orthorhombic NiPdCo₃ in Cmcm, No. 63 by LDA (VWN) -> density of states within about 0.2 eV of the Fermi level 0.916 states/eV per atom, spin polarisation near the Fermi level -65.04 %, largest spin moment on one atom 1.766 μB